DFT results

Within mBJ, AgSeO2F (P2_1/m) (remark: doubtful) is found to have an orientationally averaged effective hole mass (harmonic average) of 3.247 m0.
urea (CH4N2O) (P-421m) was studied in DFT (r2SCAN), where its CBM effective mass equals 0.77 m0.